monoclinic HfO2 in P21/c, Mn on Hf's site, net spin 3 μB at charge 0 and 4 μB at charge -1 | DD-r²SCAN (remark: such values missed their lab check) | emission width at 0 K (electron capture at charge 0): 0.62 eV